RePa (Cmcm, No. 63) | r2SCAN | shear modulus: 38 GPa | Young's modulus: 105 GPa